| Formula | System | Theory | Remark | Molecular adsorption energy, E(surface + molecule) − E(surface) − E(molecule) [eV] |
|---|---|---|---|---|
| pristine (100) surface of TiN | bis(cyclopentadienyl)ruthenium adsorbed on a full inhibitor layer of 3-hexyne (bound by hexyne → C6H9* + ½ H2; 2.8 per nm²), surface cell area 1.78 nm² | rev-vdW-DF2//r²SCAN+rVV10 | not checked against measurements; its electronic state is in doubt | -0.55 |